Computed values

r²SCAN+rVV10 gives tetragonal Ba$_{4}$As$_{2}$O(001) on top of tetragonal Zr$_{3}$GeO$_{8}$(001) an ideal work of separation (W$_{sep}$) of 0.71 J m-2, a minimum distance across the interface d$_{min}$ of 2.67 angstrom and an interfacial dipole of -1.23 eV.